Calculated properties

With r2SCAN+rVV10, we obtain for the etch step NF3(g) → F (on 1 In) + NF2 (on 1 P) (NF3 breaking its N-F bond) on adsorbate-free InP(110) (periodic surface cell, 1.47 nm² in area) a Bader charge of the reacting In atom in the activated complex of 1.00 e, a Bader charge of the reacting P atom in the activated complex of -0.82 e, a Bader charge of the reacting N atom in the activated complex of 0.83 e and a Bader charge of the reacting F atom in the activated complex of -0.42 e.